Computed values

Q: What does r2SCAN meta-GGA give for hexagonal CuTbGe in P6̄m2?
A: The volumetric mass density is 8.40 g/cm³, the energy relative to competing phases is 46 meV/atom and the Fermi-level density of states is 0.54 per eV per atom.

Task: estimate the r2SCAN+rVV10 result for CsMn4As3 in P63/mmc.
Answer: volumetric mass density 5.13 g/cm³, energy relative to competing phases 72 meV/atom and crystal binding energy relative to isolated atoms 3.48 eV per atom

Q: What does r2SCAN+rVV10 give for triclinic Si₄H₁₂O₃ in P1?
A: The volumetric mass density is 1.28 g/cm³, the energy relative to competing phases is 103 meV/atom and the crystal binding energy relative to isolated atoms is 3.56 eV per atom.

Q: What does DFT (PBE) give for tetragonal Na₂H₂O in P4₂/m?
A: The volumetric mass density is 1.48 g/cm³, the energy relative to competing phases is 28 meV/atom and the crystal binding energy relative to isolated atoms is 2.81 eV per atom.

Task: estimate the r2SCAN+U result for NaV3(SO4)2(OH)6 in R-3m.
Answer: volumetric mass density 3.03 g/cm³ and energy relative to competing phases -22 meV/atom

Q: What does r2SCAN meta-GGA give for hexagonal PbZnBa in P6₃/mmc?
A: The volumetric mass density is 6.86 g/cm³, the energy relative to competing phases is 19 meV/atom, the crystal binding energy relative to isolated atoms is 2.66 eV per atom and the Fermi-level density of states is 0.13 per eV per atom.

Task: estimate the r2SCAN+rVV10 result for rhombohedral Mg₄BaSiAs₂ in R3̄m.
Answer: volumetric mass density 3.48 g/cm³, energy relative to competing phases -1 meV/atom and crystal binding energy relative to isolated atoms 3.35 eV per atom

Task: estimate the r2SCAN+rVV10 result for RbBe2CN3 in Pmma.
Answer: volumetric mass density 2.72 g/cm³, energy relative to competing phases 103 meV/atom and crystal binding energy relative to isolated atoms 5.13 eV per atom

Task: estimate the r2SCAN+U result for triclinic ThCoI₅F in P1.
Answer: volumetric mass density 4.78 g/cm³ and energy relative to competing phases 86 meV/atom

Q: What does DFT (PBE) give for tetragonal Ti₂Fe₂Cs₃O₈ in P4̄?
A: The volumetric mass density is 3.95 g/cm³, the energy relative to competing phases is 18 meV/atom, the crystal binding energy relative to isolated atoms is 5.28 eV per atom and the Fermi-level density of states is 0.41 per eV per atom.

Task: estimate the r2SCAN meta-GGA result for cubic AlAgLi₂ in F4̄3m.
Answer: volumetric mass density 4.00 g/cm³, crystal binding energy relative to isolated atoms 2.63 eV per atom and Fermi-level density of states 0.31 per eV per atom

Q: What does r2SCAN meta-GGA give for orthorhombic CuCaBa in Cmcm?
A: The volumetric mass density is 3.65 g/cm³ and the crystal binding energy relative to isolated atoms is 2.71 eV per atom.

Q: What does DFT (PBE) give for L21 SnCuRh₂?
A: The volumetric mass density is 10.74 g/cm³, the energy relative to competing phases is -74 meV/atom, the crystal binding energy relative to isolated atoms is 4.87 eV per atom and the Fermi-level density of states is 0.43 per eV per atom.

Task: estimate the r2SCAN+rVV10 result for CsBa2Cl5 in I4/mcm.
Answer: volumetric mass density 3.76 g/cm³ and crystal binding energy relative to isolated atoms 4.29 eV per atom

Task: estimate the r2SCAN+rVV10 result for tetragonal IrBa₂O₄ in I4/mmm.
Answer: volumetric mass density 8.29 g/cm³, energy relative to competing phases 7 meV/atom, crystal binding energy relative to isolated atoms 5.54 eV per atom and Fermi-level density of states 0.39 per eV per atom

Q: What does r2SCAN+rVV10 give for monoclinic Rb₂GeS₃ in C2/m?
A: The volumetric mass density is 3.14 g/cm³ and the crystal binding energy relative to isolated atoms is 3.62 eV per atom.